Computed values

At the HSE level, Mg4CuZn (I422, tetragonal) (remark: doubtful) shows a density of states within about 0.2 eV of the Fermi energy of 0.263 states/eV per atom.
At the GGA-PBEsol level, LaPdMnGe2 (I-4m2, tetragonal) (+2% equibiaxial strain in (110)) shows a density of states within about 0.2 eV of the Fermi energy of 0.521 states/eV per atom, a spin polarisation in the vicinity of the Fermi level of 0.15 %, a maximum site-projected spin moment of 3.432 μB, a strain-induced change in total energy of 7.764 meV atom⁻¹ and an avg. in-plane stress (+ = tension) of 3.229 GPa.
At the HISS level, ScIrGa2 (Cmcm, orthorhombic) (at 1.5 GPa) shows a density of states within about 0.2 eV of the Fermi energy of 0.430 states/eV per atom.
At the r²SCAN level, V3MoRu2 (P4/mmm, tetragonal) shows a density of states within about 0.2 eV of the Fermi energy of 0.905 states/eV per atom, a direction-averaged ωp of 4.041 eV, a ħω_p,ab of 4.217 eV, a Drude plasma frequency for light polarized along c of 3.665 eV, a direction-averaged ρλ of 10.73 10⁻¹⁶ Ω m² and a ρλ perpendicular to the c-axis of 9.617 10⁻¹⁶ Ω m².
At the r²SCAN level, Ti3HfC3N (Amm2, orthorhombic) shows a density of states within about 0.2 eV of the Fermi energy of 0.213 states/eV per atom.
According to HSE, YAuZnAl2 (I4mm, tetragonal) has a density of states within about 0.2 eV of the Fermi energy of 0.319 states/eV per atom.
According to WC, Pd3AgCu2 (P-3m1, trigonal) has a density of states within about 0.2 eV of the Fermi energy of 0.486 states/eV per atom.
At the r²SCAN level, Ti3MoCN3 (Pmm2, orthorhombic) shows a density of states within about 0.2 eV of the Fermi energy of 0.419 states/eV per atom.
According to HSE, SrAgZn2In (Imm2, orthorhombic) has a density of states within about 0.2 eV of the Fermi energy of 0.458 states/eV per atom.
According to DFT-LDA, V5Ni (Cmmm, orthorhombic) (at 6 GPa) has a density of states within about 0.2 eV of the Fermi energy of 1.132 states/eV per atom.
According to HSE, Ba4CuZn (P4/mmm, tetragonal) has a density of states within about 0.2 eV of the Fermi energy of 0.983 states/eV per atom.
At the WC level, NiCu (Pm-3m, cubic) shows a density of states within about 0.2 eV of the Fermi energy of 1.716 states/eV per atom, an avg. Fermi velocity vF of 1.812 10⁵ m/s, a spin polarisation in the vicinity of the Fermi level of -35.16 % and a maximum site-projected spin moment of 0.140 μB.
According to DFT-LDA, WFe4 (I4/mmm) has a density of states within about 0.2 eV of the Fermi energy of 0.790 states/eV per atom, a spin polarisation in the vicinity of the Fermi level of 14.38 % and a maximum site-projected spin moment of 2.439 μB.
At the r²SCAN level, ScCdNi4 (F-43m, cubic) (-2% axial strain in the [001] direction) shows a density of states within about 0.2 eV of the Fermi energy of 0.619 states/eV per atom, a strain-induced change in total energy of 2.867 meV atom⁻¹ and a uniaxial normal stress (compression negative) of -3.527 GPa.
According to r²SCAN, CuAgBi (P63mc) has a density of states within about 0.2 eV of the Fermi energy of 0.417 states/eV per atom.
At the r²SCAN level, Mo3Ni2 (C2/m, monoclinic) shows a density of states within about 0.2 eV of the Fermi energy of 0.513 states/eV per atom, a G_VRH of 104.3 GPa, a Young's modulus (Voigt–Reuss–Hill average) of 275.8 GPa, a Voigt-Reuss-Hill Poisson ratio ν_VRH of 0.323, a longitudinal wave velocity of the polycrystalline aggregate of 6.310 km/s and a transverse acoustic velocity vT in polycrystalline form of 3.230 km/s.
At the r²SCAN level, Hf3TaCN3 (P4/mmm) shows a density of states within about 0.2 eV of the Fermi energy of 0.301 states/eV per atom.
According to GGA-PBEsol, Co3CuAl2 (P4mm, tetragonal) (+3% equibiaxial strain in (001)) has a density of states within about 0.2 eV of the Fermi energy of 0.745 states/eV per atom, a spin polarisation in the vicinity of the Fermi level of -33.49 %, a maximum site-projected spin moment of 1.415 μB, a strain-induced change in total energy of 9.567 meV atom⁻¹ and an avg. in-plane stress (+ = tension) of 4.337 GPa.
According to DFT-LDA, Ru2Si3 (I4/mmm, tetragonal) has a density of states within about 0.2 eV of the Fermi energy of 0.958 states/eV per atom and a maximum site-projected spin moment of 0.000 μB.
According to HSE, Ti4RhCu (P4/mmm, tetragonal) has a density of states within about 0.2 eV of the Fermi energy of 0.386 states/eV per atom.
According to SCAN+rVV10, AgAl5 (P4/mmm, tetragonal) has a density of states within about 0.2 eV of the Fermi energy of 0.352 states/eV per atom.
At the r²SCAN level, TaSi (Pnma) (-1% uniaxial strain along [001]) shows a density of states within about 0.2 eV of the Fermi energy of 0.469 states/eV per atom, a strain-induced change in total energy of 1.734 meV atom⁻¹ and a uniaxial normal stress (compression negative) of -3.711 GPa.
According to PBEsol+D3(BJ), Cu2SnS3 (Imm2, orthorhombic) (+2% biaxial strain in (001), no Poisson relaxation) has a density of states within about 0.2 eV of the Fermi energy of 0.084 states/eV per atom.
At the WC level, TiMo2N (P4/nmm, tetragonal) shows a density of states within about 0.2 eV of the Fermi energy of 0.610 states/eV per atom.